At the r2SCAN meta-GGA level, Cu2LaGeSi (I4mm, No. 107) shows a dip position in the reflection spectrum of 570 nm and a reflectance at the dip of 46 %. According to r2SCAN+rVV10, InMg3Se4 (P-43m, No. 215) has an interband ε2 at 0.5 eV of 0.00, an interband ε2 at 0.75 eV of 0.00, an interband ε2 at 1 eV of 0.00, an interband ε2 at 1.25 eV of 0.34, an interband ε2 at 1.5 eV of 1.3 and an interband ε2 at 2 eV of 1.1. According to r2SCAN meta-GGA, La2C2Cl (C2/c, No. 15) has an incompressibility of 57 GPa. According to r2SCAN meta-GGA, Rh5Ru4V4 (I4/m, No. 87) has a L* (CIELAB colour) of 87, a CIELAB a* of 0.00, a CIE b* of 0.00 and a CIELAB chroma of 1. At the r2SCAN+rVV10 level, Pr2BC (C2/m, No. 12) shows a Pr 5d PDOS per atom integrated over occupied states of 2.0, a barycentre of the filled part of the Pr 5d band referenced to the Fermi energy of -1.96 eV, a B 2p PDOS per atom integrated over occupied states of 2.3, a C 2p PDOS per atom integrated over occupied states of 3.2 and a barycentre of the filled part of the C 2p band referenced to the Fermi energy of -3.14 eV. At the HSE06 hybrid DFT level, PdMnTe4 (P2/m, No. 10) shows a calculated Eg of 0.00 eV. According to r2SCAN meta-GGA, BaMg2Ga2N4 (Cm) has a m*_DOS (electrons) of 0.25 m₀, a conduction-band effective DOS at 300 K of 3.2e+18 per cm³, an energy separation to the next conduction band of 0.91 eV, a hole effective mass mh* of 2.3 m₀, a valence band DOS mass of 4.0 m₀ and a NV (300 K) of 2e+20 per cm³. According to r2SCAN meta-GGA, Pb3AlF9·H2O (P-1) has an elastic tensor component C45 of -4.8 GPa, an elastic tensor component C46 of 2.1 GPa and an elastic tensor component C56 of 3.1 GPa. According to r2SCAN+rVV10, Bi4Pd3Ca2 (I4/mmm, No. 139) has an ε′(633 nm) of -6.7 and an imaginary relative permittivity (2nk) at 633 nm of 11. At the r2SCAN + SOC level, BaLa2Te5O14 (C2/c, No. 15) shows a valence-band spin splitting Δv of 0.00 meV, an α (VB spin splitting) of 0.00 eV Å, a spin-splitting energy ΔE (CB) of 0.00 meV and a spin-splitting parameter α of the conduction band of 0.00 eV Å. At the r2SCAN+U shifted to the HSE06 gap level, TaCrBiO6 (Cmm2, No. 35) shows a calculated onset–gap separation (E_onset − E_gap) of 0.66 eV, a photon energy hν at the 10 per micron onset of direct absorption of 3.06 eV, a coefficient of direct absorption for 589 nm light of 6.8 per μm and an ideal solar cell efficiency for a 0.5 μm thick absorber with direct absorption only of 14.3 %. According to r2SCAN meta-GGA, Chevrel phase Mo6InSe8 has a ΔHf of -0.58 eV atom⁻¹. According to r2SCAN+rVV10, PuHgBr6 (C2/m, No. 12) has a μ0M of 0.18 T. According to r2SCAN meta-GGA, PtIrFe6 (P4/mmm, No. 123) has a calculated Eg of 0.00 eV. At the r2SCAN meta-GGA level, Pd2IrMg3Y3 (P-62m, No. 189) shows an Y 4d PDOS per atom integrated over occupied states of 2.1, a barycentre of the filled part of the Y 4d band referenced to the Fermi energy of -2.23 eV, an Ir 5d PDOS per atom integrated over occupied states of 8.5, a barycentre of the filled part of the Ir 5d band referenced to the Fermi energy of -2.47 eV, a Pd 4d PDOS per atom integrated over occupied states of 9.4 and a barycentre of the filled part of the Pd 4d band referenced to the Fermi energy of -3.49 eV. At the r2SCAN meta-GGA level, MnNiZn2 (Fm-3m) shows a total magnetic moment per atom of 0.95 μB per atom. According to r2SCAN+rVV10, ordered SrTe0.75S0.25 (P2/c, No. 13) has a hole effective mass mh* at 8° from [001] of 0.49 m₀, a hole mass along the b-axis of 0.85 m₀ and a mh at 8° to the (100) plane normal of 0.89 m₀. At the r2SCAN+rVV10 level, PuAc2K3Se6 (C2/m, No. 12) shows a magnetic moment on the plutonium atom of 4.85 μB. At the HSE06 hybrid DFT level, TlLiNa2F6 (P21/c, No. 14) shows a calculated direct band gap of 5.49 eV, a calculated Eg (with SOC) of 5.47 eV and a calculated minimum direct band gap with spin-orbit coupling of 5.47 eV. According to r2SCAN meta-GGA, Zn17MgSr (R3m, No. 160) has a mean Bader charge on strontium atoms of 1.27 e, a mean Bader charge on magnesium atoms of 1.58 e and a mean Bader charge on zinc atoms of -0.17 e. According to r2SCAN meta-GGA, Y5La4 (I4/mmm, No. 139) has a mean Bader basin volume V_Bader of La of 38.6 Å^3 and a mean Bader basin volume V_Bader of Y of 33.5 Å^3. According to r2SCAN meta-GGA, Al7Au3Pr (R-3c, No. 167) has a C_abs/V of a small sphere in water (400–700 nm) of 10 μm²/μm³ and a C_abs/V of a small sphere in water (700–1350 nm) of 3.3 μm²/μm³. According to r2SCAN+rVV10, SnSr5Te6 (C2/m, No. 12) has a splitting of the top two valence bands of 0.21 eV. According to r2SCAN meta-GGA, SnTiCuS4 (Imma, No. 74) has a Sn 5p PDOS per atom integrated over occupied states of 1.9, a S 3p PDOS per atom integrated over occupied states of 4.7 and a barycentre of the filled part of the S 3p band referenced to the Fermi energy of -3.90 eV.